Calculated properties

formula  symmetry  system  method  remark  E − E(most stable step site) [eV]
elemental ruthenium  P6$_{3}$/mmc, No. 194  atomic carbon adsorbed on the (0001) surface, unreconstructed, with the A step (close-packed, with a square microfacet), on the vicinal (01-19) surface with terraces 10.5 Å wide on average, between A and B steps in turn, one C per 8.1 Å of step, with C at the step, in an fcc hollow, bonded to 2 Ru of the terrace and 1 Ru of the step's edge  DFT (PBEsol)  not checked against measurements; on a coarse k-mesh; may be a saddle  1.18